DFT results

DFT (r2SCAN) run on Y3Ga9Al2 (Immm) finished: colour CIELAB (L*) = 85, colour CIELAB (a*) = 1, colour CIELAB (b*) = 1, colour CIELAB (C*) = 1